Simulation summary

## CdSr$_2$S$_3$ (P$\bar{3}$m1), (01$\bar{1}$2)-oriented surface
DFT-r2SCAN results
ionization energy: 4.9 eV

## NaNiVO4 (R-3), (0001) surface
r2SCAN+U results
ionization energy: 5.8 eV

## RuSiAsP (Pnma), (100)-oriented surface
DFT-r2SCAN results
ionization energy: 5.3 eV

## ordered In$_{1.5}$Al$_{0.5}$O$_3$ (R$\bar{3}$), (21$\bar{3}$4)-oriented surface
DFT-r2SCAN results
ionization energy: 5.6 eV

## Zn$_4$S$_3$Cl$_2$ (Cmc2$_1$), (010)-oriented surface
r2SCAN+rVV10 results
ionization energy: 8.0 eV

## Ba2CeO4 (Pbam), (111) surface
DFT-r2SCAN results
ionization energy: 3.8 eV

## BSCl (P3m1), (11-20) surface
r2SCAN+rVV10 results
ionization energy: 6.7 eV

## Al2O3 (R-3), (21-31) surface
DFT-r2SCAN results
ionization energy: 6.2 eV